Calculated properties

C2H10N2O5 (P21212, No. 18), +2.4% biaxial strain parallel to (100), zero out-of-plane strain
functional: rVV10
electron effective mass: 1.80 electron masses

P4SeO7 (P-1), at 2 GPa
functional: r²SCAN+D3(BJ)
remark: doubtful
electron effective mass: 0.92 electron masses